HISS predicts that nitrogen substituting for oxygen together with added fluorine near the amorphous SiO2/amorphous InGaZnO4 interface (1.3 Å from interface 1 on the amorphous InGaZnO4 side) (remark: one site in one model; a metastable level in HSE06; the glass itself may hold the carrier; its depth differs with its charge; the same calculation in HSE06 missed its lab check) has a Fermi level above the amorphous InGaZnO4 VBM at which charge states -1 and -2 have equal formation energy of 3.07 eV.